Formula	Symmetry	Theory	Remark	Effective mass of electrons [m_e]
Li4CaSb2	R-3m	HSE06 hybrid DFT	-	0.34
SrCaAuSb	F-43m	HSE06 hybrid DFT	-	0.31
Ca$_2$H$_4$Pt	I4/mmm	r2SCAN meta-GGA	-	0.18
K2NaBi	P63/mmc	r2SCAN-L	doubtful: the gap is so narrow that the bands may be inverted	0.08